Simulation summary

[rev-vdW-DF2] adsorbate-free Ru(0001), band of the C-C stretch of CH3 bonded to C (the 3rd highest in wavenumber of 4 such; one mode per cell) at the reacting site after the step SiH3(NiPr2) → SiH3* + NiPr2*, in-plane cell area of 1.0 nm² (remark: not checked against measurements; the product may have lower forms): out-of-plane IR intensity per cell = 0.0 km/mol
[r²SCAN+rVV10//rev-vdW-DF2] SiH₂I adsorbed on Si-terminated C54 TiSi₂(111) with 8.8 × 10¹⁴ atoms/cm² of predeposited Si, in-plane cell area 1.36 nm² (remark: the same calculation in rev-vdW-DF2 missed its lab check on clean surfaces): E_form (ref. SiH₄(g), HI(g), H₂(g)) = -1.51 eV, change in adsorption energy relative to the clean surface (positive = weaker binding) = -0.04 eV
[r2SCAN] interstitial hydrogen close to the interface of o-HfO₂(100) with amorphous SiO₂, 1.8 Å deep in the amorphous SiO₂ measured from interface #1, number of bonds: 1 to O for charge +1 e, 1 to Si for charge -1 e (remark: one site in one model; the same calculation in HSE06 missed its lab check): trap energy above the o-HfO₂ valence band maximum, +1/-1 transition = 2.84 eV
[HSE06 on r²SCAN geometries] a-GaZnO (Ga:Zn = 1:5), Ga atom (bonded to 4 O; 3.83 Å from the defect) at an O vacancy with one H 2.8 Å away (charge -1; as H on metal; the missing O was bonded to 1 Ga and 2 Zn; the metals nearest to the vacant site are Zn at 1.5 Å, Ga at 1.6 Å, Zn at 1.9 Å, Zn at 3.2 Å and Zn at 3.5 Å) (remark: such values missed their lab check; a learned potential made the glass; metals trap two of the electrons, and in HSE06 such forms are almost never as stable as charge +1): ⁷¹Ga quadrupolar coupling constant C_Q = 16.7 MHz
[r²SCAN+rVV10//rev-vdW-DF2] reaction IrCp(CO)2* → Ir(cyclo[CCHCHCHCH])(CO)2* + H* on Ir(111) precovered with 7.4 O per nm², in-plane cell area 1.61 nm² (remark: the same calculation in rev-vdW-DF2 missed its lab check on clean surfaces' barriers; the barrier may be far too high, as the path may not begin at the reactant's lowest pose; it binds differently on the clean surface): ΔΔE_TS (covered − clean, each vs. gas phase) = 2.13 eV
[PBE0-D3(BJ)//ωB97X-D3(BJ)] gas-phase dissociation Ge(OH)(iPr-amd) → Ge(OH) + iPr-amd, iPr-amd: N,N'-diisopropylacetamidinato (remark: not checked against measurements): dissociation energy at 0 K = 3.68 eV
[LAK on r²SCAN geometries] a-InGaO (In:Ga = 1:5), Ga atom (bonded to 5 O; 3.91 Å from the defect) at interstitial H (charge -1; as H on metal; nearest metals Ga at 1.6 Å, Ga at 2.1 Å, In at 2.9 Å, Ga at 3.0 Å and Ga at 3.0 Å) (remark: such values missed their lab check; a learned potential made the glass; usually not the lowest form at this charge): ⁷¹Ga quadrupolar coupling constant C_Q = 13.5 MHz
[TASK] Ga dangling bond (backed by three N) with the Ga replaced by Mg, near the interface of Si₃N₄ on the polar faces of Al₀.₂₅Ga₀.₇₅N, cation-polar (0001) Al₀.₂₅Ga₀.₇₅N/Si₃N₄ interface #1, site 0.6 Å into Al₀.₂₅Ga₀.₇₅N (remark: one site in one model; the defect moves or rebonds away from this site; the same calculation in HSE06 missed its lab check): ε(0/-2) − E_VBM, Al₀.₂₅Ga₀.₇₅N = 3.06 eV
[r²SCAN+rVV10] hydroxyl-covered (0001) face of alpha-Al₂O₃ with 15.3 bridged OH groups/nm², band of the Mo-O stretch of O bonded to two Al and Mo (mixed with the Al-O stretch of OH bonded to two Al; Al-O stretch of O bonded to two Al and Mo; one mode per cell) at the reacting site after the step O-H* + MoOCl4 → O-MoOCl3* + HCl, in-plane cell area of 1.4 nm² (remark: the product may have lower forms): avg. bond length (stretching bonds) = 1.877 angstrom, interatomic force constant along the bond axis, from the Cartesian Hessian = 17.5 eV/Å²
[transition-state theory with Eckart tunneling on PBE0-D3(BJ)//ωB97X-D3(BJ)] gas-phase protolysis Ir(acac)(cod) + H₂O₂ → Ir(OOH)(cod) + Hacac, Hacac: acetylacetone (enol), acac: acetylacetonate, cod: 1,5-cyclooctadiene (remark: the same calculation in ωB97M-V missed its lab check on rates; in ωB97M-V at 300 °C it's limited by the products' separation, so only an upper bound; a species has a lower, rearranged form; a species is a high-lying singlet, not what would really form): log₁₀ of the second-order rate constant (cm³ molecule⁻¹ s⁻¹) in the infinite-pressure limit at 100 °C = -23.1, log₁₀ of the second-order rate constant (cm³ molecule⁻¹ s⁻¹) in the infinite-pressure limit at 200 °C = -19.9, log₁₀ of the second-order rate constant (cm³ molecule⁻¹ s⁻¹) in the infinite-pressure limit at 300 °C = -18.4, log₁₀ of the second-order rate constant (cm³ molecule⁻¹ s⁻¹) in the infinite-pressure limit at 400 °C = -17.7
[CCSD(T)//ωB97X-D3(BJ)] gas-phase dissociative electron attachment e⁻ + Mg(EtCp)(NH2) → Mg(NH2)⁻ + EtCp (remark: not checked against measurements): thermodynamic threshold energy at 0 K = 2.49 eV
[r²SCAN ΔSCF] beta-gallium sesquioxide (C2/m), In(Ga)-Mg(Ga) associate, charge -1, on the Ga site with 6 O at 1.94 to 2.07 Å, atom: In with 6 O at 2.09 to 2.21 Å, part of the defect (remark: such values missed their lab check, which had only other elements): In 3d core-level shift with respect to In_Ga in the 0 charge state = -0.44 eV, initial-state contribution to the In 3d core-level shift relative to substitutional In on the Ga site in charge state 0 = -0.44 eV, In 3d XPS shift due to final-state effects (referenced to indium substituting for gallium in the 0 charge state) = 0.00 eV
[r²SCAN+rVV10 + harmonic transition-state theory on rescaled r²SCAN geometries and vibrations] gold (Fm3̄m), migration of the fluorine interstitial, HF and H₂ partial pressures of 1 bar each, dilute-solution approximation, compound formation neglected (remark: not checked against measurements): base-10 logarithm of the permeability in atoms per meter per second at 100 °C = -22.0, base-10 logarithm of the permeability in atoms per meter per second at 400 °C = -4.1, base-10 logarithm of the permeability in atoms per meter per second at 800 °C = 4.3
[harmonic transition-state theory on rev-vdW-DF2] CH₃CH₂I* → CH₃CHI* + H* step on rhodium(111) carrying 2.5 preadsorbed N,N'-dimethylacetamidinate (Me-amd) ligands per nm², 1.57 nm² cell, Me-amd: N,N'-dimethylacetamidinate (remark: this method missed its lab check on clean surfaces' barriers; the barrier may be too high, as the path starts above the reactants' lowest state): 200 °C forward rate constant, log10(k/s⁻¹) = 1.0, 300 °C forward rate constant, log10(k/s⁻¹) = 2.9, 400 °C forward rate constant, log10(k/s⁻¹) = 4.2, 300 °C reverse rate constant per site at unit coverages, log10(k/s⁻¹) = 8.0
[LAK on r²SCAN geometries] amorphous InGaZnO₄, H atom (neighbours Ga at 1.59 Å (which has 3 O), Zn at 1.88 Å (3 O); nearest O at 2.64 and 2.76 Å) at an O vacancy with one H 3.5 Å away (charge 0; as H on metal; the missing O was bonded to 1 In, 1 Ga and 2 Zn; the metals nearest to the vacant site are Zn at 1.6 Å, Ga at 2.1 Å, Zn at 2.2 Å, Zn at 2.2 Å and Zn at 3.6 Å) (remark: not checked against measurements; a learned potential made the glass; this form is never the stable one in HSE06): isotropic hyperfine coupling a_iso(¹H) = 4.7 MHz, smallest-magnitude principal value of the ¹H hyperfine tensor = 3.2 MHz, ¹H hyperfine coupling tensor principal component (intermediate in magnitude) = 3.6 MHz, ¹H hyperfine interaction along the principal axis of strongest coupling = 7.2 MHz
[rev-vdW-DF2] low-cristobalite SiO₂(101) (single-silanol coverage: 4.9 nm⁻²), band of the C-C stretch of CH bonded to two C and Ru (mixed with the bend of CH bonded to two C and Ru; C-C stretch of CH2 bonded to two C; the higher in wavenumber of 2 such; one mode per cell) at the reacting site before the step O-Ru(EtCp)* + N2H4 → O-Ru(NHNH2)* + EtCpH (earlier: Ru(EtCp)(dmpd) binds at O-H and loses dmpd as Hdmpd; dmpd = 2,4-dimethylpentadienyl), in-plane cell area of 1.6 nm² (remark: not checked against measurements): out-of-plane IR intensity per cell = 0.2 km/mol
[r²SCAN-D4//ωB97X-D3(BJ)] gas-phase reaction In(CH₃)₂(NH₂) + NH₃ → In(CH₃)(NH₂)₂ + CH₄ (remark: the same calculation in ωB97M-V missed its lab check on activation energies): activation enthalpy at 298 K relative to the separated reactants on the singlet surface = 72.5 kJ/mol
[r²SCAN+rVV10] tetragonal (P42/nmc) Hf0.5Zr0.5O2 with Sc on 3.12% of the cation sites and P on 3.12% of the cation sites, stress-free, one quasi-random Hf15Zr15ScPO64 cell: mean Sc bond length = 2.173 angstrom, mean Zr bond length = 2.146 angstrom
[TASK on r²SCAN+rVV10 geometries] shorted Hf₀.₅Zr₀.₅O₂-based FeCAP (Pca21 phase, (111) orientation) with Ir(111) electrodes, 6 cation planes thick, ordered alloy, fcc Ir strained to fit the film, abrupt single-domain model, polarization counted from cubic fluorite, with 1/2 H added for each outermost cation at its top interface (remark: not checked against measurements): Δ[(φ_n,top + φ_n,bottom)/2] between polarization states (up − down) = -0.21 eV
[G0W0@ωB97X-D3(BJ)//ωB97X-D3(BJ)] gaseous La(NH2)3, name: triamidolanthanum (remark: not checked against measurements): negative of the energy of occupied level 7 relative to vacuum, counted from the highest, degenerate levels grouped = 24.6 eV, negative of the energy of occupied level 8 relative to vacuum, counted from the highest, degenerate levels grouped = 25.0 eV, negative of the energy of occupied level 9 relative to vacuum, counted from the highest, degenerate levels grouped = 25.9 eV
[HSE06 on r²SCAN geometries] 4H-SiC (P63mc) with Mg on 2.78% of the C sites (1.3×10²¹ cm⁻³), periodic array of neutral dopants, site beside 4 Si (quasi-cubic), at the undoped r2SCAN lattice, site symmetry 1, no spin-orbit coupling (remark: not checked against measurements; another form is close in energy, and other methods may prefer it): calculated mean energy of the third-lowest impurity band in the gap (above the valence band edge) = 3.35 eV, calculated bottom of the third-lowest impurity band in the gap (above the valence band edge) = 3.12 eV, calculated top of the third-lowest impurity band in the gap (above the valence band edge) = 3.64 eV, filling of the third-lowest impurity band in the gap = 0.0 %, share on Mg of the third-lowest impurity band in the gap = 5.0 %, share on Mg's neighbors of the third-lowest impurity band in the gap = 34 %
[HSE06] carbon (Fd3̄m), Ge(C)-Mg(C) associate, energetically preferred configuration in each charge state: ΔE^f (q = +1, E_F = E_v, hydrostatic, ΔV/V_0 = -1.5%) = 780 meV, ΔE^f (q = +1, E_F = E_v, hydrostatic, ΔV/V_0 = +1.5%) = -766 meV, E_f(ε) − E_f(0) for charge state q = +1 with E_F at the VBM, biaxial strain ε = -2% in the (001) plane, most favorable orientation = 1875 meV, E_f(ε) − E_f(0) for charge state q = +1 with E_F at the VBM, biaxial strain ε = +2% in the (001) plane, most favorable orientation = -1675 meV, formation enthalpy change of the defect in charge state +1 with uniaxial loading along [110] to -1% strain, preferred orientation, Fermi energy at the valence-band edge = 314 meV, formation enthalpy change of the defect in charge state +1 with uniaxial loading along [110] to +1% strain, preferred orientation, Fermi energy at the valence-band edge = -572 meV
[transition-state theory on PBEsol] a single Ta adatom on Al(111) under 3% of biaxial tension (remark: not checked against measurements; the prefactor is assumed, and may be tenfold off): single-path hopping rate in the most favourable direction at 25 °C = 100000 s⁻¹, single-path hopping rate in the most favourable direction at 100 °C = 4.8e+06 s⁻¹, single-path hopping rate in the most favourable direction at 250 °C = 4e+08 s⁻¹, single-path hopping rate in the most favourable direction at 400 °C = 5e+09 s⁻¹
[HSE06] ordered Hf₀.₅Zr₀.₅O₂ (Pc), La(Hf)-V(O) associate, polar orthorhombic phase, Hf and Zr in alternate (001) planes, charge 0, spin 1/2, on the O site with 2 Hf and 1 Zr at a mean 2.11 Å, about C1 symmetry, nucleus: Hf with 6 O at 2.03 to 2.22 Å, 3.6 Å from the atom with the most spin: Voronoi atomic spin population ρ = 0.144 electrons, s-orbital spin population in the atom's PAW sphere = 0.002 electrons, l = 1 component of the spin population in the atom's PAW sphere = 0.005 electrons, N_d↑ − N_d↓ in the atom's PAW sphere = 0.055 electrons
[harmonic transition-state theory on r²SCAN+rVV10//rev-vdW-DF2] decomposition of adsorbed CHCC to adsorbed CHC and adsorbed atomic carbon on Al-terminated NiAl(100) (remark: the same calculation in rev-vdW-DF2 missed its lab check on barriers; a much lower path may exist): 200 °C forward rate constant, log10(k/s⁻¹) = -9.3, 300 °C forward rate constant, log10(k/s⁻¹) = -5.4, 400 °C forward rate constant, log10(k/s⁻¹) = -2.6, 300 °C reverse rate constant per site at unit coverages, log10(k/s⁻¹) = -7.4
[r²SCAN+rVV10] bare Cu2O(111), reaction TiCl4 → TiCl3* + Cl* (dissociative adsorption), in-plane supercell area of 1.24 nm² (remark: other bonds change too; charges from the smooth valence density): q_Bader of the atoms that came from the gas, at the transition state = -0.24 e, total atomic charge from Bader analysis of the atoms that came from the gas, products adsorbed = -0.21 e
[LAK on r²SCAN geometries] a-InZnO (In:Zn = 2:1), O atom (bonded to 3 In and 1 Zn; 3.45 Å from the defect) at an O vacancy (charge +2; the missing O was bonded to 4 In and 1 Zn; nearest metals Zn at 2.3 Å, In at 2.4 Å, In at 2.4 Å, In at 2.5 Å and In at 2.8 Å) (remark: such values missed their lab check; a learned potential made the glass; includes a lasting rearrangement of the glass): ¹⁷O quadrupolar coupling constant C_Q = 4.93 MHz
[RPBE] interstitial O at the coincidence interface of Al-terminated θ-CuAl2(001) with Ta-terminated WC-type TaN(0001), one solute atom per 1.08 nm², matched at 3:15 surface cells, rotated by 15°, TaN strained by 0.1% and -3.7% (remark: the same calculation in r2SCAN missed its lab check; an idealized interface, with no sites tried inside the TaN; the conductor would break within itself first; the fracture surfaces are metastable): change in Griffith work of interfacial separation per solute atom (Rice-Wang, negative if embrittling), solute on the TaN fracture surface = -0.98 eV
[optB86b-vdW] bilayer of GaSe-type GaInSe2 (Se-In-Ga-Se from the bottom) on GaSe-type GaInSe2 (Se-Ga-In-Se from the bottom) sliding from AbbA BccB to AbbA CaaC stacking, stacking sequence read from the bottom up, capital letters denote anions (remark: not checked against measurements; sensitive to the choice of valence shells): interlayer cohesive energy = 18.97 meV Å⁻², interlayer sliding barrier = 16.01 meV per unit cell, sliding energy barrier per unit area = 1.220 meV Å⁻², critical shear stress for interlayer sliding = 273 MPa
[optB88-vdW//rev-vdW-DF2] AlI₃ adsorbed on the mixed aluminum/cobalt-terminated (110) face of CoAl already covered with 3.3 iodine atoms per square nanometer, in-plane cell area 0.91 nm² (remark: the same calculation in rev-vdW-DF2 missed its lab check on clean surfaces; an adsorbate has partly split; it may split as it lands; a ligand has nearly left the adsorbed molecule): change in adsorption energy relative to the clean surface (positive = weaker binding) = 0.68 eV
[r²SCAN+rVV10] a-ZrO₂, reaction Zr-O + H2S → Zr-SH + H-O of one molecule with one Zr-O bond, representative scissile bond of 2.18 Å, attacked Zr center 7-fold coordinated by O, departing O 3-fold by Zr, angled 102° and 103° from that bond (remark: barely checked against measurements; a learned potential made the glass; other bonds change too; probably about 0.2 eV too low, to judge by coupled cluster on molecules; the search is unsure in glasses with a metal; the attacked bond doesn't fully break; a higher saddle may lie on the way): TS energy (relative to the isolated molecule and bare glass) = 4.00 eV, reaction barrier measured from the molecule's most stable state beside the bond = 0.51 eV
[HSE06 ΔSCF on r²SCAN+rVV10 geometries] hydroxylated m-HfO₂(1̄11) with terminal and bridging OH coverages of 2.3 and 2.3 nm⁻², In atom (in C2H6In; bonded to 2 C, and to 2 O of the surface) of the adsorbed product of the step O-H* + InMe3 → O-InMe2* + CH4, areal coverage of 0.76 per square nanometer (remark: not checked against measurements; the product may have lower forms): core-level shift (CLS) of In 3d5/2 relative to indium coordinated by 3 C in a free trimethylindium molecule = -0.89 eV